DFT results

compound & symmetry & theory & remark & formation energy per atom [eV atom⁻¹] \\
\hline
monoclinic Y$_{2}$Ge$_{2}$O$_{7}$ (yttrium pyrogermanate) & C2/c & MACE-MPA-0 (machine-learned potential) & - & -2.8 \\
tetragonal AgAuMn & I4mm & DFT (PBEsol) & - & 0.1 \\
hexagonal In$_{2}$Lu & P6/mmm & r2SCAN meta-GGA & - & -0.4 \\
orthorhombic Ru$_{4}$Ba$_{2}$As$_{3}$P & Amm2 & WC & doubtful: it includes the strain energy of another functional's geometry & -0.7 \\
rhombohedral V$_{2}$Ti$_{3}$ & R$\bar{3}$m & r2SCAN meta-GGA & - & 0.1 \\
trigonal SnAg$_{4}$Au$_{5}$ & P3m1 & MS-PBEl & doubtful: it includes the strain energy of another functional's geometry & 0.1 \\
tetragonal Ni$_{8}$Ir & I4/mmm & optB88-vdW & doubtful: it includes the strain energy of another functional's geometry & 0.0 \\
PbCdTe2 & Amm2 & vdW-DF2 & doubtful: it includes the strain energy of another functional's geometry & -0.2 \\
rhombohedral Ga$_{3}$Zn$_{3}$Au$_{2}$ & R32 & r2SCAN meta-GGA & - & -0.1 \\
orthorhombic MnRbKF$_{5}$ & Pmmm & vdW-DF2 & doubtful: it includes the strain energy of another functional's geometry & -3.1 \\
tetragonal CuMgLi$_{2}$F$_{6}$ & P4/mmm & r2SCAN+D3(BJ) & - & -2.7 \\
NaGaTe₂ & R3̄m & DFT (PBEsol) & - & -0.4 \\
tetragonal Ga$_{2}$Mn & P4/mmm & optPBE-vdW & - & -0.1 \\
tetragonal CdRu$_{3}$Ta$_{8}$ & P4/mmm & r2SCAN meta-GGA & - & -0.1 \\
tetragonal SnPt$_{6}$Cr & P4/mmm & DFT (PBEsol) & - & -0.3 \\
tetragonal Al$_{3}$Mo$_{4}$W & I4/mcm & PET-MAD-S 1.6 (machine-learned potential) & - & -0.1 \\
Zn3PdGa2Al3 & P-62m & r2SCAN meta-GGA & - & -0.1 \\
monoclinic Bi$_{2}$Sc$_{2}$Sb$_{2}$S$_{9}$ & Cm & PET-OMAD-S+D3(BJ) (machine-learned potential) & - & -1.0 \\
tetragonal Au$_{2}$BeF$_{4}$ & I$\bar{4}$2m & SevenNet-0 (machine-learned potential) & - & -1.5 \\
Ca2ZrPbO6 & P21/c & r2SCAN meta-GGA & - & -2.8 \\
monoclinic CoMnSi$_{2}$ & P2$_{1}$ & DFT (PBEsol) & - & -0.6 \\
monoclinic FePTe$_{4}$ & C2/m & r2SCAN-L & doubtful: it includes the strain energy of another functional's geometry & 0.1 \\
tetragonal PtCoMn$_{2}$ & P4/mmm & OFR2 & doubtful: it includes the strain energy of another functional's geometry & -0.2 \\
Sr4AuHg3 & Pmm2 & SCAN+rVV10 & doubtful: it includes the strain energy of another functional's geometry & -0.7 \\
rhombohedral B$_{2}$Al$_{5}$P$_{7}$ & R3m & PET-OMAD-S (machine-learned potential) & - & -0.3 \\
orthorhombic Be$_{2}$HgTe$_{3}$ & Imm2 & DFT (PBEsol) & - & -0.3 \\
hexagonal AsSb & P6$_{3}$/mmc & rev-vdW-DF2 & - & 0.1 \\
V2PdAuS4 & P312 & r2SCAN meta-GGA & - & -0.8 \\
orthorhombic Ru$_{4}$Cs$_{2}$As$_{3}$P & Amm2 & HSE06 hybrid DFT & - & -0.6 \\
tetragonal Ga$_{2}$PtFe & P4/mmm & DFT-LDA & doubtful: it includes the strain energy of another functional's geometry & -0.4 \\
orthorhombic CdAg$_{2}$GeSSe$_{3}$ & Aem2 & DFT (PBEsol) & - & -0.3 \\
rhombohedral InCaAsSe & R3m & DFT-LDA & doubtful: it includes the strain energy of another functional's geometry & -0.9 \\